First-principles data

crystal	symmetry	system	theory	remark	result
In$_{2}$Al$_{4}$N$_{3}$As$_{3}$	Cm	-	hybrid DFT (HSE06)	doubtful: it includes the strain energy of another functional's geometry	formation energy -0.51 eV atom⁻¹
Mg3SnSi2O8	C2/m	+2% biaxial strain in the (100) plane	GW (G0W0 from HSE06)	-	calculated minimum direct band gap 4.715 eV